Simulation summary

We ran DFT-PBEsol on rhombohedral potassium niobium oxide and found that its static relative permittivity is 44.4. When KNbO3 (Amm2) is measured, the static permittivity is 700 (293 K, approximate value).